Calculated properties

PBE0-D3(BJ) gives gaseous In(SH)3 a d(In-S), centre to ligand of 2.378 Å, an intrinsic atomic orbital charge on the central In of 0.73 e and a net atomic charge of the central indium atom by Bader partitioning of 1.28 e.